C49-TiSi$_2$(021) contact to Si(110) with interstitial chlorine at the interface, areal density 1.19 × 10¹⁴ cm⁻² by hybrid DFT (HSE06) (remark: another sort of site lies lower; the contact is strongly strained; an idealized interface; the same calculation in r2SCAN failed its lab check) → interfacial segregation energy (Si bulk reference) -3.74 eV, energy change on moving the dopant from bulk C49-TiSi$_2$ to the interface -6.24 eV, impurity energy difference between bulk C49-TiSi$_2$ and bulk Si, E(C49-TiSi$_2$) − E(Si) 2.51 eV
S in place of Si at the interface of C54-TiSi2(311) on Si(111), 1.3×10¹⁴ per cm² by hybrid DFT (HSE06) (remark: the contact is strongly strained; a lone dopant may differ; an idealized interface; the same calculation in r2SCAN failed its lab check) → segregation energy from bulk C54-TiSi$_2$ -0.72 eV
phosphorus replacing silicon at the interface of C54 TiSi$_2$(311) on Si(111), areal density 1.3 × 10¹⁴ cm⁻² by hybrid DFT (HSE06) (remark: the contact is strongly strained; the reference site may not be converged; an idealized interface; the same calculation in r2SCAN failed its lab check) → interfacial segregation energy (Si bulk reference) -1.05 eV, segregation energy from bulk C54-TiSi$_2$ -0.23 eV, partition energy E$_{part}$, TiSi$_2$ (C54) vs. silicon, positive if the dopant prefers Si -0.82 eV
interfacial Ga_Si in the graded model of SiO$_2$ on Si(001), areal density 1.69 × 10¹⁴ cm⁻² by hybrid DFT (HSE06) (remark: an idealized interface; this method failed its lab check) → interfacial segregation energy (Si bulk reference) -0.13 eV
Cu as an interstitial at the interface of SiO2 on Si(001), abrupt model, 1.69×10¹⁴ per cm² by DFT (r2SCAN) (remark: a nearly equal site gives another shift; an idealized interface; this method failed its lab check) → interfacial segregation energy (Si bulk reference) 0.10 eV
Al in place of Si at the interface of TiN(001) on Si(001), 1.35×10¹⁴ per cm² by DFT (r2SCAN) (remark: an idealized interface; this method failed its lab check) → interfacial segregation energy (Si bulk reference) -1.72 eV, change in n-type Schottky barrier height (doped − undoped) 0.14 eV
TiSi(010)/Si(110) contact with Sb dopant atoms on interfacial Si sites, areal density 1.59 × 10¹⁴ cm⁻² by hybrid DFT (HSE06) (remark: the contact is strongly strained; an idealized interface; the same calculation in r2SCAN failed its lab check) → interfacial segregation energy (Si bulk reference) -1.60 eV, E(solute at interface) − E(solute in bulk TiSi) -2.49 eV, partitioning energy (bulk TiSi minus bulk Si) 0.89 eV
tin replacing silicon at the interface of C54 TiSi$_2$(010) on Si(001), areal density 0.67 × 10¹⁴ cm⁻² by DFT (r2SCAN) (remark: the contact is strongly strained; an idealized interface; this method failed its lab check) → interfacial segregation energy (Si bulk reference) -0.49 eV, segregation energy from bulk C54-TiSi$_2$ -0.86 eV